{"formula": "diamond cubic Si", "sg": "No. 227", "case": "S_Si-V_Si complex, charge -1, spin 1/2, about Cs symmetry, nucleus: Si with 3 Si at 2.36 to 2.43 Å, with the most spin, mean of 2 alike", "xc": "HSE06", "remark": "sensitive to the k-mesh; rough, as it's sensitive to the k-mesh; the isotropic part lacks core polarization", "isotropic ²⁹Si hyperfine coupling a [MHz]": -517, "axial ²⁹Si hyperfine coupling b (A∥ = a + 2b) [MHz]": -20.0}